First-principles data

1. Fe₂CoPd₉ [P4/mmm, no. 123], Ni_Co, sublattice concentration 1/4: r2SCAN relative change in volume per atom -0.133 %
2. ZrMnGe2 [P4/nmm], Zn substituting for Mn, 1 in 8: r2SCAN (remark: doubtful: the reference from which the result counts may be unsound) relative change in volume per atom 3.586 %
3. R-Nb₂O₅ [C2/m, no. 12], P_O (next to 3 Nb), sublattice concentration 1/30: HSE06 relative change in volume per atom 1.083 %
4. 1T-TiS₂, Ba_Ti, 11.1% Ba-doped: r2SCAN+D3(BJ) relative change in volume per atom 6.571 %